Simulation summary

amorphous In₂O₃ (a-In₂O₃), In atom (bonded to 6 O; 3.85 Å from the defect) at an O vacancy holding one H (charge +1; as H on metal; the missing O was bonded to 4 In; nearest metals In at 2.2 Å, In at 2.3 Å, In at 2.3 Å, In at 2.6 Å and In at 3.9 Å)
functional: LAK on r2SCAN geometries
remark: such values missed their lab check, which had only other elements; a learned potential made the glass
C_Q (e²qQ/h) of ¹¹⁵In: 178 MHz

the aqueous cleavage of the Si-N bond of Si(OH)3-N(CH3)SiH3 (a cluster model of SiCN) by H3PO4, 3 further explicit waters, etchant at 1 mol/L, associative path
functional: PBE0-D3(BJ)/SMD//B3LYP-D4
remark: this method missed its lab check; the change with temperature is unreliable; ωB97M-V's Si-N barriers are far below those from measured etch rates
base-10 logarithm of the per-bond Eyring rate in s⁻¹ at 80 °C and an etchant concentration of 1 mol L⁻¹: 6.4
base-10 logarithm of the per-bond Eyring rate in s⁻¹ at 160 °C and an etchant concentration of 1 mol L⁻¹: 5.5

interstitial O in a non-crystalline In-Ga-Zn mixed oxide (In:Ga:Zn = 1:4:1 by moles of metal), average over sites
functional: DD-PBE0
remark: a learned potential made the glass; not checked against measurements; it may sooner change its charge at some sites; a lower hop is often missed
lowest single-hop barrier (charge -2, the spare oxide ion moves on): 0.90 eV

zinc-blende aluminum monophosphide, Mn atom occupying an Al lattice site
functional: DFT-r2SCAN
shortest Mn–P bond length, q = +1: 2.34 Å
manganese displacement from the lattice site in the +1 charge state: 0.03 Å
shortest Mn–P bond length, q = 0: 2.38 Å
manganese displacement from the lattice site in the 0 charge state: 0.02 Å
shortest Mn–P bond length, q = -1: 2.41 Å
manganese displacement from the lattice site in the -1 charge state: 0.03 Å

Pt(111) (clean surface), ordered monolayer of the carboxylic acid C12H24O2 (R-COOH → RCOO* + ½ H2, R = undecyl)
functional: optB88-vdW on rev-vdW-DF2 geometries
remark: not checked against measurements; a small difference, which magnifies errors
ΔE_rxn per additional molecule for a coverage change from 3.75 to 4.28 nm⁻² (exothermic if negative): -1.4 eV
ΔE_rxn per additional molecule for a coverage change from 4.28 to 5.00 nm⁻² (exothermic if negative): -1.6 eV

monoclinic zirconium(IV) oxide (space group P2₁/c), Cl atom occupying an O lattice site, 3-fold Zr-coordinated O site, mean distance 2.09 Å, total magnetic moment 1 μB for q = 0 and 0 μB for q = -1
functional: DFT-r2SCAN
remark: one charge would lose its carrier to a band; such barriers missed their lab check, and real ones can be far lower
electron capture barrier Eb (classical, CCD, initial charge state q = 0): 0.11 eV
Marcus electron-capture barrier, q = 0: 0.12 eV

cubic diamond (carbon), H–B defect pair (Hᵢ–B_C), overall spin moment 0 μB when the defect charge is 0, 1 μB when it is -1
functional: DFT-r2SCAN
remark: the pair isn't bound at some charges; this method missed its lab check
(0/-) CTL above the VBM: 3.52 eV
(0/-) CTL below the CBM: 0.84 eV

a regular Al-O bond near the interface of Al2SiO5 on GaN(0001), 1.4 Å into the amorphous Al2SiO5 from interface 1, the Ga face, (0001), of GaN against Al2SiO5, total charge 0, reaction: among the atoms of Al-O + HF, a step that breaks O-H, O-Al, O-Al, Al-F, Al-O and Al-F and forms O-H, Al-O, Al-F and Al-O
functional: DFT-r2SCAN
remark: one path at one site in one model; an end point may not be fully relaxed; the path dips below its end; not checked against measurements
final-state energy relative to the isolated neutral site and gas-phase HF: 0.61 eV

gas-phase reaction Pt(NH₂)₃F₃ + NH₃ → Pt(NH₂)₄F₂ + HF
functional: PBE0-D3(BJ)//ωB97X-D3(BJ)
remark: the same calculation in ωB97M-V missed its lab check on activation energies; spin-contaminated; part of the path wasn't followed, so the barrier may be higher
Δ‡H at 298 K (singlet PES, referenced to separated reactants): 56.7 kJ/mol

bare alpha-Al₂O₃ (0001), C atom (bonded to 2 C and 2 Co) of intact adsorbed dicobalt hexacarbonyl tert-butylacetylene, surface coverage 0.73 nm⁻²
functional: r2SCAN+rVV10
remark: a bond of the surface opens
minimum C–C bond length: 1.36 Å
longest C-C bond distance: 1.50 Å
d_min(C–Co): 1.90 Å
d_max(C–Co): 2.05 Å
height relative to the topmost heavy atom of the surface before adsorption: 3.8 Å

parallel-plate capacitor of wurtzite-type AlN(0001) with both W(110) plates grounded, 8 cation planes thick, bcc W strained to fit the film, abrupt single-domain model, polarized from bottom to top, with one N vacancy in the outermost layer at the top interface, one per 42 Å², neutral cell, planes counted from the interface that the polarization points away from
functional: r2SCAN+rVV10
remark: not checked against measurements
layer-resolved density of states at EF for cation layer 1: 0.013 per eV per cation
layer-resolved density of states at EF for cation layer 2: 0.0010 per eV per cation
layer-resolved density of states at EF for cation layer 3: 0.00011 per eV per cation
layer-resolved density of states at EF for cation layer 4: 3.4e-05 per eV per cation
layer-resolved density of states at EF for cation layer 5: 0.00016 per eV per cation
layer-resolved density of states at EF for cation layer 6: 0.0017 per eV per cation

ordered Hf₀.₅Zr₀.₅O₂ (space group Pc), Ta–La defect pair (Ta_Hf–La_Zr), polar orthorhombic phase, Hf and Zr in alternate (001) planes, charge -1, spin 1/2, about C1 symmetry, nucleus: O with 1 Ta at 2.07 Å, 2 Zr at 2.13 to 2.25 Å and 1 Hf at 2.29 Å, 2.07 Å from the atom with the most spin
functional: PBEsol on HSE06 geometries
isotropic part of the ¹⁷O hyperfine tensor: 1.96 MHz
¹⁷O dipolar hyperfine coupling T (A∥ = a_iso + 2T): -2.73 MHz
nuclear quadrupole coupling constant of ¹⁷O: -1.59 MHz
integrated spin magnetization in the atom's Voronoi volume: 0.027 electrons

hydroxylated monoclinic HfO2(-111), with 2.3 terminal OH and 2.3 bridging OH per nm², C atom (bonded to 3 H and C; one of 12 alike) of intact adsorbed Hf(OtBu)4, coverage 0.57 per nm²
functional: PBEsol ΔSCF on r2SCAN+rVV10 geometries
remark: its lab check passed, but had no case like this
EB(C 1s) (adsorbate-free surface E_vac = 0, calibrated to one experimental line): 289.43 eV

distorted, bare (100) slab of cubic TaN, surface Ta atom (bonded to 5 N, and to Cl of the adsorbate; 0.7 Å below the adsorbate-free surface's top heavy atom; one of 2 alike) beside intact adsorbed MoOCl4, surface coverage 0.65 nm⁻²
functional: PBEsol ΔSCF on r2SCAN+rVV10 geometries
remark: its lab check passed, but had no case like this; the thin slab distorts; the surface is metastable, as it has a lower form; partly dissociated, with a bond stretched by over 18%; the slab is probably too thin, so it may be 0.4 eV off; at best metastable, as a reacted form is lower
ΔBE(Ta 4f7/2) vs. the substrate peak: 0.01 eV

RuF5 adsorbed on Ru/Si-terminated CsCl-type RuSi(110) precovered with 3.1 N(CH3)2 per nm², 0.97 nm² surface supercell
functional: rev-vdW-DF2
remark: this method missed its lab check on clean surfaces; an adsorbed state may be short-lived
chemisorption or physisorption energy (negative if bound): -4.38 eV

amorphous HfSiO4, reaction Si-O + H2S → Si-SH + H-O of one molecule with one Si-O bond, at one 1.6 Å bond picked for a low transition state, with the attacked Si bonded to 4 O, and the leaving O to 2 Si at an angle of 130° to the bond
functional: PBE0-D3(BJ) on r2SCAN+rVV10 geometries
remark: a learned potential made the glass
calculated band gap at Γ of the host cell before the molecule is added: 6.72 eV

amorphous InZnO_x (In/Zn = 1/3), Zn atom (neighbours O at 1.97, 2.02, 2.03 and 2.03 Å; nearest metal Zn at 2.69 Å; 2.05 Å from the defect) at an O vacancy holding one H (charge 0; as H on metal; the missing O was bonded to 4 Zn; nearest metals Zn at 1.9 Å, Zn at 2.1 Å, Zn at 2.1 Å, Zn at 2.7 Å and Zn at 3.3 Å)
functional: HSE06 on r2SCAN geometries
remark: a learned potential made the glass; the structure isn't a minimum in HSE06; it may ionize in a larger cell; this form is never the stable one in HSE06
s-orbital spin population in the atom's PAW sphere: 0.004 electrons
atomic p spin population (PAW sphere): 0.002 electrons
d spin density integrated over the atom's PAW sphere: 0.001 electrons

gallium monoarsenide, Te–Be defect pair (Te_As–Be_Ga), charge 0, atom: Ga with 3 As at 2.43 Å and 1 Te at 2.67 Å, 2.7 Å from the defect
functional: HSE06 ΔSCF on r2SCAN geometries
remark: such values missed their lab check, which had only other elements; one k-point can split like atoms by about 0.3 eV
change in gallium 2p binding energy from its perfect-crystal value: 0.23 eV

anatase titanium(IV) oxide, N–N defect pair (N_O–N_O), charge -1, spin 1/2, about C1 symmetry, nucleus: N with 3 Ti at 1.87 to 1.92 Å, part of the defect, 2.7 Å from the atom with the most spin
functional: DFT-HSE06
remark: this charge is never the stable one
¹⁴N HFC principal value Aii (lowest in magnitude): 3.92 MHz
intermediate-magnitude principal value of the ¹⁴N hyperfine tensor: 3.99 MHz
A(¹⁴N) principal value (largest in magnitude): 19.7 MHz
core polarisation term of the ¹⁴N isotropic HFCC: -5.45 MHz

•N=Si2 center near the Si₃N₄ interface with polar GaN surfaces, 1.8 Å into the amorphous Si3N4 from interface 2, the N face, (000-1), of GaN against Si3N4, total charge 0, reaction: N• + H2 → N-H + H
functional: LC-ωPBE
remark: one path at one site in one model; an end point may not be fully relaxed; not checked against measurements
energy of the separated products relative to the separated reactants: -0.34 eV

amorphous In-Ga-Zn-O (In:Ga:Zn = 3:1:2), O atom (neighbours Zn at 1.97 Å (which has 4 O), Zn at 1.99 Å (4 O), In at 2.14 Å (6 O), In at 2.21 Å (5 O)), defect-free, melt-quenched sample 5, broadened by 1 eV, energy scale aligned to the experimental peak of ZnO
functional: LAK with a full core hole on r2SCAN geometries
remark: such values missed their lab check; a learned potential made the glass
onset energy of the oxygen K-edge NEXAFS spectrum at the 0.25 Mb level: 532.15 eV
O K-edge absorption centroid position in the 528–548 eV window: 538.19 eV
oxygen K-edge absorption peak energy (1st of 2 peaks): 533.9 eV
O K-edge absorption peak energy (2nd of 2 peaks): 537.0 eV

gaseous MoO(NH2)4
functional: ωB97X-D3(BJ)
electric dipole magnitude: 1.86 D

amorphous InGaO_x (In/Ga = 1/1), In atom (neighbours O at 2.14, 2.14, 2.15, 2.15 and 2.19 Å; nearest metal Ga at 3.02 Å; 7.16 Å from the defect) at an O vacancy holding one H (charge 0; as H on metal; the missing O was bonded to 1 In and 2 Ga; nearest metals Ga at 1.8 Å, In at 2.1 Å, Ga at 2.8 Å, In at 3.5 Å and Ga at 3.7 Å)
functional: LAK on r2SCAN geometries
remark: not checked against measurements; a learned potential made the glass; it may ionize in a larger cell; the isotropic part lacks core polarization; this form is never the stable one in HSE06
isotropic hyperfine constant A_iso of ¹¹⁵In: 77.0 MHz
¹¹⁵In A-tensor principal value (smallest by absolute value): 76.0 MHz
intermediate-magnitude principal value of the ¹¹⁵In hyperfine tensor: 76.0 MHz
largest-magnitude principal value of the ¹¹⁵In hyperfine tensor: 80.0 MHz

monoclinic Al3 N4 Y1 (space group Cm), Re atom occupying an Al lattice site, chemically ordered alloy, 2a site, 4 N neighbors, mean bond length 1.96 Å
functional: DFT-r2SCAN
shortest Re–N bond length, q = -2: 2.02 Å
rhenium displacement from the lattice site in the -2 charge state: 0.69 Å